At the HSE06 on r2SCAN geometries level, Zn2SnO4 (P4122) with Zr on 12.5% of the Zn sites (3.1×10²¹ cm⁻³) (periodic array of neutral dopants, site beside 4 O, at the undoped r2SCAN lattice, site symmetry 1, no spin-orbit coupling) (remark: not checked against measurements) shows a calculated band gap of the pristine host of 3.228 eV.

According to r2SCAN ΔSCF, Sr replacing Hf adjacent to W replacing Hf in HfZrO₄ in No. 7 (polar orthorhombic phase, Hf and Zr in alternate (001) planes, charge 0, atom: Sr with 8 O at 2.26 to 3.07 Å, part of the defect) (remark: such values missed their lab check, which had only other elements) has a Sr 3d core-level binding energy shift relative to substitutional Sr on the Hf site in charge state -2 of 0.41 eV, an initial-state Sr 3d binding-energy shift with respect to the Sr_Hf defect with charge -2 of 0.40 eV and a core-hole screening contribution to the Sr 3d binding-energy shift with respect to substitutional Sr_Hf with charge -2 of 0.01 eV.

According to RPBE on r2SCAN geometries, Rh replacing N in tetragonal TiTaN₂ in No. 141 (ordered alloy) (remark: not checked against measurements) has a solution energy of Rh relative to bulk Rh and N₂ of 5.08 eV.

According to HSE06-D3(BJ)//r2SCAN+rVV10, the reaction Cr* + 3 F* + 2 Hacac(g) → Cr vacancy + CrF(acac)2(g) + 2 HF(g) at a top Cr atom (originally bonded to 5 F) on CrF3(01-12) at its fivefold site (1.27 nm² cell) (remark: r2SCAN+rVV10 missed its lab check on which materials etch; includes a rearrangement of the surface) has an overall reaction energy per atom removed of 4.37 eV.

According to HISS, oxygen-vacancy–fluorine complex near the interface of an amorphous HfO₂ film on amorphous SiO₂ (distance from interface 1 into the amorphous SiO₂: 5.5 Å) (remark: one site in one model; shallow levels aren't counted) has a preferred charge state for a Fermi level at the valence band top of amorphous HfO₂ of 1 e and a thermodynamically stable charge state for E_F at the a-HfO₂ CBM of -1 e.

According to transition-state theory on RPBE//r2SCAN+rVV10, the reaction H2(g) + C2H5* → H* + C2H6(g) (exchange with a surface group; the molecule's H atom bonds to the surface group's C atom, and the rest of the molecule stays on the surface) at a surface Al atom on otherwise clean AlN(101̄0) surface (neighbouring N atom carrying H, lateral cell area 1.23 nm²) (remark: not checked against measurements) has a common logarithm of the barrier-crossing frequency per free site, in s⁻¹, from the gas at 1 Torr and 1100 °C of 0.6, a common logarithm of the barrier-crossing frequency per free site, in s⁻¹, from the gas at 1 Torr and 1350 °C of 1.1 and a common logarithm of the barrier-crossing frequency per free site, in s⁻¹, from the gas at 1 Torr and 1600 °C of 1.5.

At the r²SCAN level, an O atom (bonded to 4 In; 3.99 Å from the defect) at an O vacancy (charge +2; the missing O was bonded to 4 In; nearest metals In at 2.1 Å, In at 2.2 Å, In at 2.5 Å, In at 2.7 Å and In at 3.0 Å) in amorphous indium gallium zinc oxide with an atomic ratio of In:Ga:Zn = 10:1:1 (remark: such values missed their lab check; a learned potential made the glass; includes a lasting rearrangement of the glass) shows a ¹⁷O quadrupolar coupling constant C_Q of 3.05 MHz and an EFG tensor asymmetry of 0.83.

At the r²SCAN level, an O atom (bonded to 5 Al at 1.97 to 2.13 Å; 4.7 Å into the amorphous Al2O3 from the electrode's outer plane) in a stack of Al₂O₃ (amorphous) between the (111) faces of two platinum electrodes (remark: one small model of the interface) shows a Bader partial charge q of oxygen (ground state) of -1.74 e and a screening charge (electrons gained) on the core-hole atom in bands within roughly 1 eV of E_F of 0.00.